Calculated properties

amorphous 71SiO2-29MgO (mol%) by r2SCAN+rVV10 (remark: a learned potential made the glass) -> density 2.524 g/cm3, Young modulus 78.828 GPa, average coordination number of the cations 4.168, average distance between bonded atoms 1.747 Å, energy of formation from the elements -2.961 eV atom⁻¹